DFT results

According to LDA, MgSnSb2 in R3m has a Fermi-surface average of vF of 3.817 10⁵ m/s.